Compound & Symmetry & Functional & Result \\
\hline
RhCoTiGe & F$\bar{4}$3m & r2SCAN & formation energy -0.63 eV/atom \\
double perovskite IrMgEu$_{2}$O$_{6}$ & - & r2SCAN & mean Bader basin volume (Eu) 15.2 Å³; mean Bader basin volume (Mg) 4.4 Å³; mean Bader basin volume (Ir) 11.3 Å³; mean Bader basin volume (O) 12.1 Å³ \\
ordered Mg$_{0.5}$Cd$_{0.5}$NpO$_{4}$ & Cmmm & r2SCAN & electron mass (along c) 1.7 m_e; electron mass (along a) 10 m_e; electron mass (along b) 13 m_e \\
Ba2Pd2Zn & Immm & r2SCAN & formation energy -0.52 eV/atom \\
TiBiH & P4/nmm & r²SCAN+rVV10 & calculated band gap with spin-orbit coupling 0.00 eV \\
Sn$_{6}$AsTe$_{3}$S$_{2}$ & C2/m & r²SCAN+rVV10 & states at Fermi level with spin-orbit coupling 0.30 per eV per atom \\
GaLaSi$_{2}$ & P$\bar{3}$m1 & r2SCAN & plasma frequency 3.79 eV; rms Fermi velocity 5.58 ×10⁵ m/s; resistivity times mean free path 21.9 ×10⁻¹⁶ Ω m²; lowest plasma frequency 2.11 eV; highest plasma frequency 4.39 eV; resistivity times mean free path along best axis 16.9 ×10⁻¹⁶ Ω m² \\
Zn$_{2}$NbTi$_{5}$ & I4/mmm & r2SCAN & nearest neighbours (Ti–Zn) 2.76 Å; nearest neighbours (Ti–Nb) 2.79 Å; nearest neighbours (Ti–Ti) 2.79 Å \\